First-principles data

crystal; case; method; remark; result
the gas-phase oxidative addition NbCp(CO)3 + NH3 → NbH(NH2)Cp(CO)3; -; transition-state theory with Eckart tunneling on ωB97M-V//ωB97X-D3(BJ); "this method missed its lab check on rates; may be far slower at low pressure"; "log10 of the reaction probability per collision (100 °C, high-pressure limit) -9.2; log10 of the reaction probability per collision (200 °C, high-pressure limit) -8.3; log10 of the reaction probability per collision (300 °C, high-pressure limit) -7.7; log10 of the reaction probability per collision (400 °C, high-pressure limit) -7.2"
In₂O₃(111) (bixbyite, hydroxylated, bridging OH: 3.4 nm⁻²); "surface In atom (bonded to 5 O; 1.5 Å below the adsorbate-free surface's top heavy atom) beside the adsorbed product of the step O-H* + Hf(NMe2)4 → O-Hf(NMe2)3* + HNMe2, coverage 0.56 per nm²"; HSE06 ΔSCF on r2SCAN+rVV10 geometries; "its lab check passed, but had no case like this; its calibration, in a metal, may not carry over; the product may have lower forms; less sure, as electrons probably drifted into a level that the hole pulls down"; core-level In 3d5/2 binding energy (from the vacuum level of the adsorbate-free surface, calibrated to one measured line) 448.81 eV